## monoclinic lanthanum carbide LaC9 [C2/m, no. 12]
r2SCAN+rVV10 results
net spin moment: 0.00 μB/atom

## orthorhombic cobalt nickel antimonide CoNi3Sb4 [Pmma, no. 51]
r2SCAN results
net spin moment: 0.00 μB/atom

## cubic chromium hafnium nitride CrHf2N4 [Fd-3m, no. 227]
r2SCAN results
net spin moment: 0.00 μB/atom

## monoclinic Li18CaMg2Hf6Zr6N24 [C2/m, no. 12]
r2SCAN results
net spin moment: 0.00 μB/atom

## Ta8Si3B12 [P-62m]
r2SCAN results
net spin moment: 0.00 μB/atom

## orthorhombic chromium germanium carbide (Cr2GeC) [Pmmn, no. 59]
r2SCAN results
net spin moment: 0.00 μB/atom

## tetragonal tantalum monosulfide (TaS) [I41md, no. 109]
r2SCAN+rVV10 results
net spin moment: 0.00 μB/atom

## monoclinic WGa31Sn8Sb16Te8 [Cm, no. 8]
r2SCAN+rVV10 results
remark: the magnetic order is undecided
net spin moment: 0.05 μB/atom

## ThTeSe [Pnma]
r2SCAN results
net spin moment: 0.00 μB/atom

## tetragonal rubidium niobate (RbNbO3) [P42/m, no. 84]
r2SCAN results
net spin moment: 0.00 μB/atom

## trigonal cobalt tantalum selenide Co24TaSe50 [P-3m1, no. 164]
r2SCAN+rVV10 results
net spin moment: 0.00 μB/atom

## trigonal calcium manganese beryllium phosphide Ca8Mn15BeP16 [P3m1, no. 156]
r2SCAN results
net spin moment: 0.00 μB/atom

## orthorhombic MgHg3SeS3 [Pmm2, no. 25]
r2SCAN+rVV10 results
net spin moment: 0.00 μB/atom

## monoclinic Rb16K15InO8Cl16 [Cm, no. 8]
r2SCAN+rVV10 results
net spin moment: 0.00 μB/atom

## triclinic calcium vanadium oxide Ca5V3O13 [P1, no. 1]
r2SCAN+rVV10 results
net spin moment: 0.00 μB/atom

## tetragonal Al2PI3 [I-42d, no. 122]
r2SCAN results
net spin moment: 0.00 μB/atom

## tetragonal NaSr11B4N12 [P4/mmm, no. 123]
r2SCAN results
remark: the magnetic order is undecided
net spin moment: 0.04 μB/atom

## cubic tantalum copper phosphide TaCu7P4 [P-43m, no. 215]
r2SCAN results
net spin moment: 0.00 μB/atom

## monoclinic niobium nickel telluride NbNi2Te3 [P21/m, no. 11]
r2SCAN+rVV10 results
net spin moment: 0.00 μB/atom

## trigonal Hf3C2P2 [P-3m1, no. 164]
r2SCAN results
net spin moment: 0.00 μB/atom

## triclinic gallium tantalum selenide GaTa52Se27 [P1, no. 1]
r2SCAN+D4 results
net spin moment: 0.00 μB/atom

## Sc4Os2N [Fd-3m]
r2SCAN results
net spin moment: 0.00 μB/atom

## Th10Pt8Sn5 [P4/mbm]
r2SCAN results
net spin moment: 0.00 μB/atom

## orthorhombic CuAsTe [Pbcn, no. 60]
r2SCAN results
net spin moment: 0.00 μB/atom

## orthorhombic Ba12Zn11Zr2SnS28 [Fmm2, no. 42]
HSEsol results
net spin moment: 0.00 μB/atom

## rhombohedral GdCd7Zn8SbTe7Se8 [R3m, no. 160]
r2SCAN+rVV10 results
remark: the magnetic order is undecided
net spin moment: 0.22 μB/atom

## KSr3SbO6 [C2/c]
r2SCAN results
net spin moment: 0.00 μB/atom

## beta-plumbic oxide [P42/mnm, no. 136]
r2SCAN results
net spin moment: 0.00 μB/atom

## tetragonal Li31Cu(CN2)16 [I-42m, no. 121]
r2SCAN results
net spin moment: 0.00 μB/atom

## monoclinic strontium magnesium cadmium phosphide SrMgCdP2 [P21/m, no. 11]
r2SCAN results
net spin moment: 0.00 μB/atom

## tetragonal titanium tin vanadium oxide TiSnVO6 [P42nm, no. 102]
r2SCAN+U results
net spin moment: 0.00 μB/atom

## orthorhombic gallium(I) chloride (GaCl) [Cmcm, no. 63]
optB86b-vdW results
net spin moment: 0.00 μB/atom